First-principles data

Calculations on AgHgTeCl [P4/nmm, tetragonal] with HSE yield a calculated direct gap E_g^dir of 0.66 eV.
With r²SCAN, we obtain for EuAlO2F [P4/mmm] a calculated direct gap E_g^dir of 0.31 eV.